First-principles data

Crystal	Case	Method	Remark	⁸⁹Y isotropic hyperfine coupling constant [MHz]	Axial component b of the ⁸⁹Y hyperfine tensor (where A∥ = a + 2b) [MHz]
cubic Y2O3	Cu-on-Y substitution (CuY), charge 0, spin 1, on the Y site with 6 O at a mean 2.28 Å, about S6 symmetry, nucleus: Y with 6 O at 2.24 to 2.33 Å, 3.97 Å from the atom with the most spin, mean of 6 alike	r²SCAN on HSE06 geometries	hardly checked against measurements for such a metal; the isotropic part lacks core polarization	-1.47	-0.45